When Se substituting for As in MgSiPAs (space group I212121) (1 in 10) is calculated with r2SCAN, the substitutional energy is 0.50 eV. When an indium dopant on a tin site (In_Sn) in ScAgSn (space group #186) (1 in every 12 substituted) is calculated with PBEsol (remark: doubtful), the substitutional energy is 0.55 eV. We ran mBEEF on a sulfur dopant on an arsenic site (S_As) (site 2 of 2) in Y4SiAs2Se (space group #119) (1 in every 8 substituted) (remark: doubtful: it includes the strain energy of another functional's geometry) and found that its substitutional energy is -1.25 eV. When a tungsten dopant on a tantalum site (W_Ta) (14-fold site) in Ta2Se (space group #129) (1 in every 16 substituted) is calculated with r2SCAN (remark: doubtful: it includes the strain energy of another functional's geometry), the substitutional energy is 0.48 eV. When an yttrium dopant on a strontium site (Y_Sr) in SrTi4O8 (space group #166) (1 in every 4 substituted) is calculated with SevenNet-l3i5 (machine-learned potential), the substitutional energy is -0.04 eV. We ran HSE06 on a phosphorus dopant on a carbon site (P_C) in Mg2Rh6C (space group #225) (1 in every 4 substituted) and found that its substitutional energy is -1.48 eV. We ran r2SCAN on a phosphorus dopant on a tellurium site (P_Te) (site 1 of 5) in MgCd5SeTe5 (space group #6) (1 in every 10 substituted) and found that its substitutional energy is 1.73 eV. We ran r2SCAN on a lithium dopant on a copper site (Li_Cu) in Ba2CuZnO4 (space group #123) (1 in every 4 substituted) and found that its substitutional energy is -2.09 eV. When a copper dopant on a tin site (Cu_Sn) in SnSe (space group #87) (1 in every 12 substituted) is calculated with HSE06 (remark: doubtful: it includes the strain energy of another functional's geometry), the substitutional energy is 1.10 eV. We ran r2SCAN on a platinum dopant on a tungsten site (Pt_W) in 2H-WTe2 (1 in every 8 substituted) (remark: doubtful: it includes the strain energy of another functional's geometry) and found that its substitutional energy is 1.16 eV. When an arsenic dopant on a sulfur site (As_S) (next to 5 Pb and 1 Sn) in Pb4SnS5 (space group #12) (1 in every 15 substituted) is calculated with HSE06 (remark: doubtful), the substitutional energy is 1.52 eV. We ran r2SCAN+D3(BJ)-ATM on a zinc dopant on a gallium site (Zn_Ga) (site 4 of 4) in Ga4Al3N7 (space group #8) (1 in every 8 substituted) and found that its substitutional energy is 2.76 eV.